{"formula": "Hf4TaZn3", "sg": "P4/mmm", "xc": "DFT-r2SCAN", "free-carrier plasma frequency [eV]": 3.27, "rms Fermi velocity ⟨v_F²⟩^(1/2) [×10⁵ m/s]": 3.39, "ρλ [×10⁻¹⁶ Ω m²]": 17.3, "minimum plasma frequency [eV]": 1.24, "largest principal plasma frequency [eV]": 3.91, "electrical resistivity times electron mean free path (ρ·λ) for transport along the best axis [×10⁻¹⁶ Ω m²]": 12.3}
{"formula": "TbZn12", "sg": "I4/mmm", "xc": "DFT-r2SCAN", "5d-projected local density of states at the Fermi level per eV per terbium atom": 0.52, "3d-projected local density of states at the Fermi level per eV per zinc atom": 0.005}
{"formula": "triclinic SrUO₂(SeO₃)₂", "sg": "P1̄", "xc": "DFT-HSE06", "calculated minimum direct energy gap [eV]": 3.79, "calculated fundamental gap including spin–orbit effects [eV]": 3.57, "calculated minimum direct band gap with spin-orbit coupling [eV]": 3.59}
{"formula": "monoclinic La₂CoIrO₆", "sg": "P2₁/c", "xc": "DFT-HSE06", "magnitude of the largest Co magnetic moment within atomic spheres [μB]": 2.62, "magnitude of the largest Ir magnetic moment within atomic spheres [μB]": 0.53, "magnitude of the largest O magnetic moment within atomic spheres [μB]": 0.12}